Formula, System, Functional, Remark, Shortest C–F bond length [Å], Largest bond length d(C–F) [Å], r(C-C) [Å], Height h above the top non-H atom of the adsorbate-free slab [Å]
pristine Ta(110), "C atom (bonded to 3 F and C; one of 2 alike) of intact adsorbed hexafluoroacetylacetone (enol), coverage 0.81 per nm²", r2SCAN+rVV10, -, 1.34, 1.35, 1.51, 3.2
"silylated SiO2 (α-cristobalite, (101) face) with 2.4 –OSi(CH₃)₃ and 2.4 residual OH per nm²", "C atom (in C5H5F3O2; bonded to 3 F and C) of reacted trifluoroacetylacetone (enol) (turned into C6H8F3O2 (with CH3 from the slab, on Si)), coverage 0.61 per nm²", r2SCAN+rVV10, one of several forms of this termination; other products may be lower, 1.34, 1.35, 1.54, 0.5